Crystal	Case	Functional	Remark	Result
low-density a-InGaZnO4 (4.75 g/cm³) with interstitial F	fluoride site at q = -1, bond lengths F–In 2.14 and 2.22 Å, F–Ga 2.34 Å, EF at the CBM, relative to ½F2	DD-PBE0	a learned potential made the glass; not checked against measurements; one site in one model	E^f (q = -1) -4.57 eV
Mo(cyclo[CCHCHCHCHCH]) adsorbed on Si-terminated tetragonal MoSi2(112) precovered with 9.7 Si per nm²	1.24 nm² cell	RPBE//rev-vdW-DF2	the same calculation in rev-vdW-DF2 missed its lab check on clean surfaces; the surface itself rearranges; the layer rearranges into a lower form than its reference	formation energy, ΔE_form, using solid Mo, CH4 gas and H2 gas as references 7.04 eV